Simulation summary

| Compound | Theory | net change in energy since the start [eV] |
|---|---|---|
| Si: the Si(001) surface with 3 Ge and 1 Si added, structure 4eb775 | PBEsol | -0.60 |